Simulation summary

Compound	Space group	System	Method	Wavenumber below which modes carry 50% of the heat in a polycrystal with 100 nm grains [cm^-1]	Wavenumber below which modes carry 90% of the heat in a polycrystal with 100 nm grains [cm^-1]
AlCrO6Pt	P42nm, tetragonal	at 600 kelvin	DFT-r2SCAN	108	272